Simulation summary

* amorphous In-Ga-Zn-O (In:Ga:Zn = 3:1:2), In atom (bonded to 6 O at 2.12 to 2.30 Å), non-defective cell, melt-quench realization 4: HSE06 on r²SCAN geometries (remark: such values missed their lab check, which had only other elements; a learned potential made the glass) quadrupole coupling C_Q of ¹¹⁵In -79 MHz
* aqueous Si(OSiH3)(OH)F-OSiH3 + H3PO4 reaction (Si–O cleavage, SiO2 cluster model), associative pathway, 3 additional explicit waters, etchant concentration 1 mol/L: r²SCAN-D4/SMD//B3LYP-D4 (remark: this method missed its lab check) Gibbs energy barrier at 25 °C (largest rise from the reactants or any minimum reached first) 51.8 kJ/mol, log10 of the Eyring rate per bond in s⁻¹ (25 °C, 1 mol/L of etchant) 3.7
* Cl/TiN(100) with 1.4 Cl atoms nm⁻² adsorbed on the originally clean surface, 0.71 nm² surface cell: r²SCAN+rVV10 work function 4.22 eV, change in work function from the unmodified surface 1.42 eV
* m-HfO2, N_O center, charge +2, spin 1/2, on the O site with 3 Hf at a mean 2.08 Å, about C1 symmetry, nucleus: N with 1 O at 1.39 Å and 2 Hf at 2.14 to 2.24 Å, part of the defect and with the most spin: HSE06 isotropic ¹⁴N hyperfine coupling a 33.9 MHz, axial ¹⁴N hyperfine coupling b (A∥ = a + 2b) 40.4 MHz, quadrupole coupling eQVzz/h of ¹⁴N -7.11 MHz, field-gradient asymmetry η 0.52, net spin on the atom (in its Voronoi cell) 0.784 electrons, net s spin on the atom (in its PAW sphere) 0.022 electrons